The (0001) surface plane of rhombohedral Al2Ga2Rh3 (space group R-3m) (13.5 Å thick) was studied in r2SCAN+SOC, where its surface energy per unit area equals 1.27 J m-2. The (100) surface plane of orthorhombic ordered Hg0.2Zn0.8S0.6Se0.4 (space group Imm2) (7.9 Å thick) was studied in r2SCAN+SOC (remark: doubtful: it includes the strain energy of another functional's geometry), where its surface energy per unit area equals 0.41 J m-2. Within r2SCAN+SOC, the (010) surface of Ta10Nb3 (space group P-1) (5.4 Å film) (remark: doubtful: it includes the strain energy of another functional's geometry) is found to have a surface energy per unit area of 3.00 J m-2. The (100) surface of Pb2Sn2SeTe3 (space group C2/m) (14.5 Å film) was studied in PET-MAD-S 1.6 (machine-learned potential), where its surface energy per unit area equals 0.34 J m-2.